HSE06 predicts that tetragonal Al2WO6 (P4_2/mnm) has a computed band gap of 3.05 eV.
r2SCAN+rVV10 with HSE06 band edges predicts that Pnma BaH2(100) on F-43m AlAs(110) has a valence offset (film less substrate) of -1.30 eV and a conduction offset (film less substrate) of 0.606 eV.
a dielectric-dependent hybrid with spin–orbit coupling predicts that the NaSbO3/BaxSr1−xTiO3 (x = 0.5) heterojunction, strained to SrTiO3 (001) (remark: this method failed a lab check: barrier for electrons) has an electron barrier from the first layer into the second of 1.11 eV.
r2SCAN with HSE06 band edges gives WC on BeTe(001) (remark: this method failed a lab check: a barrier's change between two contacts on one III–V crystal; this method failed a lab check: a barrier's change between two nitrides or other such compounds on Si or Ge) an electron barrier of 2.19 eV and a hole barrier of 0.217 eV.
a dielectric-dependent hybrid with spin–orbit coupling predicts that the KxNa1−xSbO3 (x = 0.5)/SrTiO3 heterojunction, strained to La0.5Y0.5Ga0.25Sc0.75O3 (001) has a hole barrier from the first layer into the second of -0.863 eV, a computed first layer's gap of 2.19 eV and a computed second layer's gap of 3.40 eV.
r2SCAN+rVV10 gives tetragonal YSi2(001) grown on cubic SrO(100) a shortest distance across of 1.68 Å and an interface dipole of 2.44 eV.
r2SCAN+rVV10 with HSE06 band edges predicts that a face-centered cubic Pd(100) contact on 4H SiC(11-20) (remark: this method failed a lab check: a barrier's change between two metals on one substrate) has an electron barrier of 1.94 eV and a hole barrier of 1.20 eV.
r2SCAN+rVV10 with HSE06 band edges gives monoclinic ScAl3N4(010) [wurtzite (11-20)] on monoclinic Nb2O5(100) a valence offset (film less substrate) of 0.711 eV and a conduction offset (film less substrate) of 1.64 eV.